formula	symmetry	case	method	remark	result
ZrO2	P42/nmc	Li on Zr's site	HSE06	this charge state isn't settled	closest lithium–oxygen distance, charge state +3 1.80 Å; off-centre displacement of the Li atom at charge +3 0.71 Å
rutile TiO2	P42/mnm	Li on Ti's site	r2SCAN	this charge state isn't settled	closest lithium–oxygen distance, charge state +1 1.84 Å; off-centre displacement of the Li atom at charge +1 0.34 Å; closest lithium–oxygen distance, charge state 0 1.84 Å; off-centre displacement of the Li atom at charge 0 0.32 Å